{"formula": "dimer-reconstructed Si(100)-(2×1) surface with each dimer atom capped by one Cl", "case": "etch step (*Si)2SiCl2 + Cl(g) → (*Si)SiCl3 + *Si• (Cl• breaking the Si-Si back bond; once the site has reacted with 1 Cl2), 1.18 nm² supercell", "xc": "r²SCAN+rVV10", "remark": "this method missed its lab check on barriers; includes the strain of a crowded layer; semilocal DFT tends to lower or remove radicals' barriers; the path was followed in a higher electronic state; the saddle may be that of another motion", "activation barrier relative to the adsorbed state [eV]": 0.12, "activation barrier in the reverse direction [eV]": 2.31}
{"formula": "amorphous SiO2 with 4.1 OH per nm²", "case": "reaction O-SiMe2(NMe2)* + H2O → O-SiMe2(OH)* + HNMe2 (co-reactant's ligand exchange; following O-H* + SiMe2(NMe2)2 → O-SiMe2(NMe2)* + HNMe2; the grafted Si is bonded to one O of the surface), 1.45 nm² cell", "xc": "RPBE//r²SCAN+rVV10", "remark": "r2SCAN+rVV10 missed its lab check on barriers; a higher saddle may lie on the way; one patch of a glass that a learned potential made; the saddle covers only a later part of the step", "activation barrier relative to the adsorbed state [eV]": 1.04, "apparent activation energy (TS relative to the separated reactants) [eV]": 0.70, "E_a,rev (from adsorbed products) [eV]": 0.96, "overall kinetic barrier for reaction and desorption (largest cumulative climb between any state and a later one) [eV]": 1.19}